Computed values

With PET-MAD-S 1.6 (machine-learned potential), we obtain for Au2GeSSe2 [#44] (remark: without LO-TO splitting) an ω_max(Γ) of 292 cm^-1.
Calculations on Sr2BiH2 [#139] (on the lattice of Sr2BiF2) with HSE06 (remark: without LO-TO splitting) yield an ω_max(Γ) of 913 cm^-1.
Calculations on ordered CdBeS0.5Se1.5 [#156] with r2SCAN (remark: without LO-TO splitting) yield an ω_max(Γ) of 597 cm^-1.
Calculations on L12 Pd3Sn [#221] (+1.5% biaxial strain in the (111) plane, other dimensions held) with PBEsol (remark: without LO-TO splitting) yield an ω_max(Γ) of 193 cm^-1.
Calculations on SrIr5 [#191] with HSE06 (remark: without LO-TO splitting) yield an ω_max(Γ) of 178 cm^-1.
With PBEsol, we obtain for LaAu5F8 [#119] (remark: without LO-TO splitting) an ω_max(Γ) of 516 cm^-1.
Calculations on ordered FrAu3Se1.5S0.5 [#8] with PBEsol (remark: without LO-TO splitting) yield an ω_max(Γ) of 334 cm^-1.
Calculations on In4GaAs2Bi3 [#160] with r2SCAN (remark: without LO-TO splitting) yield an ω_max(Γ) of 207 cm^-1.